Computed values

monoclinic SnTlF$_3$ (#8) by r²SCAN+rVV10 -> shear modulus 8 GPa, Young's modulus 22 GPa
orthorhombic Co$_3$Y$_3$Sb$_4$ (#43) by r²SCAN -> volume 22.1 Å³/atom